| compound | symmetry | system | functional | remark | result |
|---|---|---|---|---|---|
| LiPdGa2 | Fm-3m | r2SCAN structure | PBEsol + Boltzmann transport with a constant mean free path | the same calculation in r2SCAN missed its lab check | single-band carrier concentration at 295 K from the absolute value of the mean RH 7.78 ×10²² cm⁻³; carrier Hall mobility normalised to a mean free path of 1 nm at 295 K 0.730 cm²/Vs |
| aqueous [Mg(HPO4)(H2O)5] | - | octahedral, singlet, ligand bound by 1 phosphoryl O, protonated at phosphoryl O; ligand, in any protonation state: phosphate | ωB97M-V/SMD//B3LYP-D4 with 12 explicit outer waters | - | intrinsic atomic orbital charge summed over the explicit outer waters 0.06 e |